First-principles data

Calculations on the band of the Si-H stretch of SiH bonded to three Si (2 modes per cell) at the reacting site before the step SiH2CH3* → SiH* + CH4(g) (at two bonded surface atoms (Si-SiH2CH3 and Si-H)) on otherwise H-terminated Si(110) (1.3 nm² cell) with r²SCAN+rVV10 yield an average interatomic distance in the bonds that stretch of 1.494 Å and a Cartesian IFC between the bonded atoms in the bond direction of 15.9 eV/Å².
Calculations on the band of the O-H stretch of OH bonded to two Al (the lower in wavenumber of 2 such; one mode per cell) at the reacting site before the step O-H* + SiMe3(NMe2) → O-SiMe3* + HNMe2 on hydroxyl-covered (0001) face of alpha-Al2O3 with 15.3 bridged OH groups/nm² (1.4 nm² cell) with rev-vdW-DF2 yield an average interatomic distance in the bonds that stretch of 0.972 Å.